- the gas-phase dissociative electron attachment e⁻ + 2-C5F8 → CF3CCCF2CF2⁻ (rearranged) + F, parent molecule: octafluoro-2-pentyne: B2GP-PLYP-D3(BJ)//ωB97X-D3(BJ) (remark: not checked against measurements) thermochemical threshold energy at 0 K 2.53 eV
- electron-induced ion-pair dissociation of gaseous RuI$_2$(CO) into CO⁺ and RuI$_2$⁻: ωB97M-V//ωB97X-D3(BJ) (remark: not checked against measurements) thermochemical threshold energy at 0 K 12.45 eV
- gas-phase dissociative ionization e⁻ + 4-FC6H4NH2 → C6H6N⁺ (SMILES Nc1cc[c]cc1) + F + 2 e⁻, parent molecule: 4-fluoroaniline: r²SCAN-D4//ωB97X-D3(BJ) thermochemical threshold energy at 0 K 12.77 eV
- gas-phase dissociative electron attachment e⁻ + SeMe(NCO) → Se(NCO)⁻ + CH3: ωB97M-V//ωB97X-D3(BJ) (remark: not checked against measurements) thermochemical threshold energy at 0 K 0.03 eV
- gas-phase reaction e + AlF(OH)$_2$ → OH⁺ + AlF(OH) + 2e: r²SCAN-D4//ωB97X-D3(BJ) (remark: not checked against measurements) thermochemical threshold energy at 0 K 18.26 eV
- gas-phase dissociative electron attachment e⁻ + TeHEt → TeEt + H⁻: r²SCAN-D4//ωB97X-D3(BJ) (remark: not checked against measurements) thermochemical threshold energy at 0 K 1.99 eV
- ZrBr$_3$ + Br⁻ channel of DEA to gaseous ZrBr$_4$: B2GP-PLYP-D3(BJ)//ωB97X-D3(BJ) (remark: not checked against measurements) thermochemical threshold energy at 0 K 1.09 eV
- dissociative attachment (e + TiCl → Ti⁻ + Cl, gas phase): ωB97M-V//ωB97X-D3(BJ) (remark: not checked against measurements) thermochemical threshold energy at 0 K 4.27 eV
- gas-phase dissociative ionization e⁻ + P(tBu)Cl2 → PCl2 + tBu⁺ + 2 e⁻: B2GP-PLYP-D3(BJ)//ωB97X-D3(BJ) (remark: not checked against measurements) thermochemical threshold energy at 0 K 9.44 eV
- gas-phase ion-pair formation e⁻ + Si(OMe)3(OPh) → Si(OMe)3⁺ + OPh⁻ + e⁻: B2GP-PLYP-D3(BJ)//ωB97X-D3(BJ) (remark: not checked against measurements) thermochemical threshold energy at 0 K 8.32 eV
- gas-phase dissociative electron attachment e⁻ + OsMe3 → OsMe2 + CH3⁻: B2GP-PLYP-D3(BJ)//ωB97X-D3(BJ) (remark: not checked against measurements) thermochemical threshold energy at 0 K 2.67 eV
- electron-attachment-induced fragmentation of vapor-phase BH$_2$(NCO) into BH(NCO)⁻ and neutral H: ωB97M-V//ωB97X-D3(BJ) (remark: not checked against measurements; a ground state's spin is unsure) thermochemical threshold energy at 0 K 3.73 eV